{"compound": "initially clean Ni(100) after adsorption of 1.0 H atoms per nm²", "system": "reaction 1/2 H2(g) → H(surface), in-plane supercell area: 0.96 nm2", "method": "r2SCAN+rVV10", "remark": "this method missed its lab check", "average reaction energy from zero to this coverage [eV]": -0.61}